Compound, Symmetry, Case, Functional, Remark, Result, lab value
trigonal V18CuNi2P3, P3, -, r2SCAN meta-GGA, -, density 6.639 g/cm³; mean distance to the nearest neighbour 2.360 Å; lattice constant a 6.554 Å; lattice constant c 8.007 Å; mean distance from Ni to its 12 nearest neighbours 2.602 Å; mean distance from Cu to its 12 nearest neighbours 2.647 Å, -
Ca2AgGaN, P21/m, "(001) surface, 7.4 Å film", N12, -, work function 2.30 eV, -
trigonal Co2PtNiCu4, P3m1, -, HSE06 hybrid DFT, doubtful: it includes the strain energy of another functional's geometry, formation energy -0.01 eV/atom, -
monoclinic Sc2AgGa2 (010) surface, C2/m, 4.2-Å-thick slab, r2SCAN+SOC, doubtful: it includes the strain energy of another functional's geometry, surface energy 1.45 J/m2, -
trigonal K2CuCoH6 (11-20) surface, P-3m1, 5.6-Å-thick slab, r2SCAN meta-GGA, -, ionization energy 2.85 eV, -
tetragonal CsAgBr2 (001) surface, P4/nmm, 10.1-Å-thick slab, r2SCAN meta-GGA, -, surface energy 0.08 J/m2, -
hexagonal silver aluminium oxide (10-10) surface, P6_3/mmc, 5.0-Å-thick slab, r2SCAN meta-GGA, -, electron affinity 3.66 eV, -
monoclinic Pb2CdSeTe2 (110) surface, C2/m, 4.2-Å-thick slab, DFT-LDA, doubtful: it includes the strain energy of another functional's geometry, surface energy 0.34 J/m2, -
LaCu2P2, I4/mmm, -, PET-MAD-S 1.6 (machine-learned potential), -, elastic constant C44 38.73 GPa; Poisson's ratio (Hill average) 0.288; longitudinal speed of sound in a polycrystal 4.783 km/s; transverse speed of sound in a polycrystal 2.611 km/s; elastic Debye temperature 336.5 K, -
tetragonal PtPd12In3, P4/mmm, "neutral Pd vacancy (site 5 of 5), 32-atom supercell", r2SCAN+D3(BJ)-ATM+SOC, -, density of states within about 0.4 eV of the Fermi level 0.832 states/eV per atom, -
orthorhombic dimanganese boride, Fddd, -, r2SCAN meta-GGA, -, density of states within about 0.4 eV of the Fermi level 0.927 states/eV per atom, -
monoclinic tritin tetraoxide, P2_1/c, "Hf-on-Sn substitution (6-fold site), 1 of 12 replaced", r2SCAN+rVV10, doubtful, substitution energy -5.39 eV, -
chalcopyrite AgInS2, I-42d, "As substituting for Ag, 1 in 8", r2SCAN meta-GGA, doubtful: a label or description may not fit the structure that was computed, mean distance from the doped site to its 4 nearest neighbours 2.613 Å, -
ilmenite cadmium metastannate, R-3, "Te-on-Sn substitution, 1 of 8 replaced", HSE06 hybrid DFT, -, calculated widest gap near the Fermi level 1.588 eV; calculated gap between filled and empty levels 1.588 eV, "undoped CdSnO3 (ilmenite, R-3): band gap = 3.07 eV"
orthorhombic TaFeSi, Pnma, "Mo-on-Ta substitution, 1 of 8 replaced", r2SCAN+SOC, doubtful: it includes the strain energy of another functional's geometry, substitution energy 0.65 eV, -
TeO3, -, sheet, HSEsol, -, ionization energy 10.55 eV, -
tetragonal Cr8Ru, I4/mmm, -, HSE06 hybrid DFT, -, density of states within about 0.4 eV of the Fermi level 0.574 states/eV per atom, -
tetragonal HfNi2Cu (100) surface, I4/mmm, 5.6-Å-thick slab, HISS+SOC, -, work function 4.02 eV, -
Ca2MnBr6, P-31m, -, r2SCAN+rVV10, -, lattice constant a 7.075 Å; lattice constant c 6.300 Å, -
monoclinic ThZrTiO6 (010) surface, Cm, 7.8-Å-thick slab, r2SCAN+rVV10, -, electron affinity 2.66 eV, -
orthorhombic SrAg2GaSn (010) surface, Imm2, 9.0-Å-thick slab, r2SCAN meta-GGA, -, work function 3.64 eV, -
rhombohedral LaBiRu2O6, R3, "Ge-on-Bi substitution, 1 of 4 replaced", DFT (PBEsol), "doubtful: the average over energy may be far from the value at the Fermi level itself, and can even change the other way", density of states within about 0.4 eV of the Fermi level 0.709 states/eV per atom, -
orthorhombic Ta2NbVO10, Amm2, "neutral native vanadium interstitial, 28-atom supercell", HSE06 hybrid DFT, -, calculated widest gap near the Fermi level 2.576 eV; calculated gap between filled and empty levels 2.576 eV; net spin moment of the cell 5 μB, -
Cu5Sb, -, "slab cut parallel to the (010) plane, thickness ≈ 8 Å", HSE06 hybrid DFT, -, work function 4.37 eV, -